SrZr(BO3)2 [R-3] / r2SCAN / lattice thermal conductivity along the a axis at 300 K from the Boltzmann transport equation with r2SCAN 5.21 W m⁻¹ K⁻¹ / lattice contribution to the thermal conductivity along b at 300 K (Boltzmann transport, r2SCAN meta-GGA) 5.21 W m⁻¹ K⁻¹ / κ_ph ∥ c (300 K, BTE, r2SCAN) 3.44 W m⁻¹ K⁻¹ / mean free path above which phonons carry half of the heat at 300 K (Boltzmann transport, r²SCAN) 16.2 nm / average lattice thermal conductivity κ_L at 300 K without isotope scattering (Boltzmann transport equation, r2SCAN) 4.68 W m⁻¹ K⁻¹ / four-phonon contribution to the total scattering rate of heat-carrying phonons at 300 K (BTE, r2SCAN) 9.9 %
CuCdGaS3 [Cm] / r2SCAN / lattice thermal conductivity along the a axis at 300 K from the Boltzmann transport equation with r2SCAN 5.70 W m⁻¹ K⁻¹ / lattice contribution to the thermal conductivity along b at 300 K (Boltzmann transport, r2SCAN meta-GGA) 7.25 W m⁻¹ K⁻¹ / κ_ph ∥ c (300 K, BTE, r2SCAN) 5.45 W m⁻¹ K⁻¹ / mean free path above which phonons carry half of the heat at 300 K (Boltzmann transport, r²SCAN) 121.7 nm / average lattice thermal conductivity κ_L at 300 K without isotope scattering (Boltzmann transport equation, r2SCAN) 6.33 W m⁻¹ K⁻¹ / four-phonon contribution to the total scattering rate of heat-carrying phonons at 300 K (BTE, r2SCAN) 18.5 %
SrCl2·6H2O [P321] / r2SCAN+rVV10 / crystal density 2.05 g/cc / E_compound − E_competing phases 0 meV atom⁻¹ / cohesive energy per atom 3.70 eV/atom; vs experimental value: density = 1.93 g/cm³
Cs2CeO3 [Cmc21] / HSE06 / calculated minimum direct energy gap 4.05 eV
In3VO6 [R-3], temperature: 300 / Boltzmann equation in PET-OMat, on a structure that the potential relaxed and DFT didn't (remark: without scattering by spins) / average phonon thermal conductivity at 300 K from Boltzmann transport with an ML potential 7.43 W m⁻¹ K⁻¹ / κ_ph at 300 K along the most thermally conductive direction, from the BTE using a machine learning potential (MLP) 7.98 W m⁻¹ K⁻¹ / LTC in the most thermally resistive direction at 300 K from the phonon Boltzmann equation with MLIP force constants 6.32 W m⁻¹ K⁻¹ / anisotropy factor κ_lat(max)/κ_lat(min) at T = 300 K from the BTE with MLIP force constants 1.26 / κ_L,avg (300 K, isotopically pure, BTE, MLIP) 7.43 W m⁻¹ K⁻¹ / lattice thermal conductivity along the a axis at 300 K from the Boltzmann transport equation with a machine learning interatomic potential 7.98 W m⁻¹ K⁻¹
PbSnS2 [Pmc21] / derived from AMSET without the carriers' screening of phonons (r2SCAN's bands fitted to HSE06's, with spin-orbit coupling), and from the phonons' Boltzmann equation (r2SCAN+rVV10) / peak p-type ZT at 600 K with the lattice thermal conductivity scaled from 300 K 0.334
ZrIn [P4/mmm] / r2SCAN+rVV10 / atomic volume 21.7 A^3/atom
spinel ZnFe2O4 [Fd-3m], (311) surface / r2SCAN+U (remark: may be polar) / surface formation energy 1.39 J/m2
AlTa2O6 [P42/mnm] / r2SCAN / calculated band gap 0.72 eV
rhombohedral CaUO4 / r2SCAN (remark: with a line 75% as strong at 690 cm⁻¹) / frequency of the most intense Raman mode above 50 cm⁻¹ 522 1/cm
Sc3Zn2Al [Cmmm] / Meep, on r2SCAN / extinction ratio of the wire-grid polariser at a wavelength of 193 nm 19.7 dB / optical transmission through the wire-grid polarizer (WGP) at 193 nm 36 %
X2-Lu2SiO5 / r2SCAN / net magnetic moment μ 0.00 Bohr magnetons per atom
Ni2SiO4 olivine / r2SCAN / incompressibility 165 GPa; vs experimental value: bulk modulus = 165.3 GPa (olivine, single crystal, 298 K, adiabatic, Hill average of single-crystal constants, Brillouin scattering)
BaCd2O3 [Imm2] / ensemble Monte Carlo (on r2SCAN's valleys corrected by HSE06) / peak electron drift velocity 1.94 10⁷ cm/s / field required for 90% of maximum electron velocity 220 kV/cm / Monte Carlo electron mobility along the field 140 cm²/(V s) / average electron energy at 300 kV/cm 0.591 eV / electron ⟨v⟩ over the first 50 nm travelled at F = 300 kV/cm 2.07 10⁷ cm/s / electron drift velocity under an applied field of 300 kV/cm 1.94 10⁷ cm/s
InAs [P42/mnm], (301) surface / r2SCAN+rVV10 / surface formation energy 0.57 J/m2; vs experimental value: InAs (F-43m): surface energy = 0.43 J/m² (single crystal, (110) face, indentation)
CaFe2O4-type SrSc2O4 (410) surface / r2SCAN / surface formation energy 1.39 J/m2
SrAl2O4 [P21] / r2SCAN+rVV10 / crystal density 3.60 g/cc / E_compound − E_competing phases -1 meV atom⁻¹ / cohesive energy per atom 6.33 eV/atom
Sr5Bi3N [I4/mcm] / r2SCAN+rVV10 / shear modulus μ 22 GPa / Young's modulus (Y) 54 GPa
Cd6MnO8 [Fm-3m] / HSE06 / calculated band gap 1.70 eV
γ-P3N5 (001) surface / r2SCAN (remark: may be polar) / surface formation energy 1.82 J/m2
Sr3Nb2O7 [I4/mmm], (001) surface / r2SCAN / surface formation energy 0.85 J/m2
BaLa2ZnO5 [I4/mcm] / r2SCAN / lattice thermal conductivity along the a axis at 300 K from the Boltzmann transport equation with r2SCAN 2.38 W m⁻¹ K⁻¹ / lattice contribution to the thermal conductivity along b at 300 K (Boltzmann transport, r2SCAN meta-GGA) 2.38 W m⁻¹ K⁻¹ / κ_ph ∥ c (300 K, BTE, r2SCAN) 2.79 W m⁻¹ K⁻¹ / mean free path above which phonons carry half of the heat at 300 K (Boltzmann transport, r²SCAN) 15.5 nm / average lattice thermal conductivity κ_L at 300 K without isotope scattering (Boltzmann transport equation, r2SCAN) 2.52 W m⁻¹ K⁻¹ / four-phonon contribution to the total scattering rate of heat-carrying phonons at 300 K (BTE, r2SCAN) 10.7 %
ZnTi4N3 [P63/mmc] / r2SCAN, from the Fermi surface / direction-averaged plasma frequency 3.15 eV
CaSnO3 [I4/mcm] / r2SCAN with the gap of HSE06, with independent particles / film extinction coefficient at 532 nm 0.00 / 532 nm refractive index (RI) of the film 1.95